Se in C2/m, under 3 GPa | r²SCAN+D3(BJ) | lowest zone-centre optic mode frequency (negative when imaginary): 28.49 cm^-1